{"formula": "2H-SiC", "sg": "P63mc, no. 186", "case": "+1.5% biaxial strain in (0001), no Poisson relaxation", "xc": "GGA-PBEsol", "wavenumber of the lowest-lying optical phonon at the Brillouin zone centre (negative if imaginary) [cm-1]": 254.1}
{"formula": "hexagonal K5AgS3", "sg": "P-62m, no. 189", "xc": "r²SCAN", "E_f [eV/atom]": -0.98}